First-principles data

RPBE//r2SCAN+rVV10 run on bare monoclinic ZrO2(-111), etch step F2(g) → F (on 1 O and 1 Zr) + F (on 1 Zr), with the surface's Zr-O parted (F2 breaking its F-F bond), 1.33 nm² cell (remark: not checked against measurements) finished: reaction energy (from the separated reactants to the product) = -1.76 eV
optB88-vdW//rev-vdW-DF2 run on reaction I2* → 2 I* on Al-terminated D023-ZrAl3(110) (remark: not checked against measurements) finished: reaction energy (each species adsorbed separately) = -2.42 eV
r2SCAN on r2SCAN+rVV10 geometries run on amorphous-phase LaAlO3, reaction Al-O + NH3 → Al-NH2 + H-O of one molecule with one Al-O bond, at one 1.78 Å bond picked for a low transition state and for a low product, with the attacked Al bonded to 4 O, and the leaving O to 3 Al and 1 La at angles of 91°, 92° and 175° to the bond (remark: the same calculation in r2SCAN+rVV10 missed its lab check on reaction energies; a learned potential made the glass; other bonds change too; the search is unsure in glasses with a metal) finished: reaction energy (from the free gas and the empty glass, negative if favourable) = 0.20 eV
rev-vdW-DF2 run on surface reaction Al(CH3)F_ads → Al(CH3)_ads + F_ads on single-crystal Rh(100) (remark: this method puts whole depositions too far uphill) finished: reaction energy (each species adsorbed separately) = 0.79 eV
rev-vdW-DF2 run on reaction Hf(CH3OH)(MeCp)2N* → Hf(MeCp)2N* + CH3OH* on Hf/N-terminated HfN(100) (remark: this method puts whole depositions too far uphill; an adsorbate's ring lies on the surface, and has nearly left its metal) finished: reaction energy (each species adsorbed separately) = -0.45 eV
rev-vdW-DF2 run on surface reaction CH3CH2O_ads → CH3CHO_ads + H_ads on single-crystal Pt(111) (remark: not checked against measurements) finished: reaction energy (each species adsorbed separately) = -0.40 eV
rev-vdW-DF2//r2SCAN+rVV10 run on hydroxylated rutile SnO2(110) with 4.7 terminal OH and 4.7 bridging OH per nm², reaction O-H* + InMe3 → O-InMe2* + CH4 (first ligand exchange), surface supercell of 1.29 nm² (remark: not checked against measurements; other bonds change too; sensitive to the slab's thickness) finished: reaction energy (from the separated reactants to the separated products) = -1.93 eV, reaction energy (from the separated reactants to the adsorbed products, before desorption) = -2.08 eV, desorption energy of the gaseous product = 0.15 eV
r2SCAN+rVV10 run on (100) surface of Si0.5Ge0.5 in the 2×1 reconstruction with one Cl at each end of every dimer, etch step (*Ge)2(*GeCl)SiCl + H(g) → (*Ge)2SiHCl + *GeCl• (H• breaking the Si-Ge dimer bond, from the Si side), initial-state d(Si–Cl) = 2.04 Å, d(Si–Ge) = 2.38, 2.39, 2.46 Å, broken bond 2.46 Å, 1.22 nm² surface cell (remark: not checked against measurements; one random arrangement of the alloy) finished: reaction energy (from the separated reactants to the product) = -1.50 eV
PBE0-D3(BJ) on r2SCAN+rVV10 geometries run on amorphous-phase InGaZnO4, reaction In-O + HF → In-F + H-O of one molecule with one In-O bond, averaged over 3 representative bonds (remark: the same calculation in r2SCAN+rVV10 missed its lab check on reaction energies; a learned potential made the glass; the search is unsure in glasses with a metal; at some sites the attacked bond doesn't fully break) finished: reaction energy (from the free gas and the empty glass, negative if favourable) = 0.09 eV
r2SCAN+rVV10//rev-vdW-DF2 run on elementary step CH3C* → CH3* + C* on Ti5Si3(0001) with mixed Si/Ti termination (remark: not checked against measurements; run without spin, with rev-vdW-DF2's change with spin added; the program warned about an electronic state; an adsorbed atom has sunk below the surface) finished: reaction energy (each species adsorbed separately) = -2.98 eV
r2SCAN+rVV10//rev-vdW-DF2 run on reaction SiH4* + F* → SiH3* + HF* on Si-terminated PtSi(011) (axes b < a < c) precovered with 5.1 F per nm², A = 1.58 nm² (remark: not checked against measurements; it may split as it lands; the surface itself rearranges) finished: reaction energy (each species adsorbed separately) = 0.48 eV
RPBE//rev-vdW-DF2 run on the reaction CH3C(O)CHCCH2* → CH3CCHCCH2* + O* on Al/Cu-terminated η2-CuAl(001) (axes b < c < a) (remark: not checked against measurements) finished: reaction energy (each species adsorbed separately) = -0.33 eV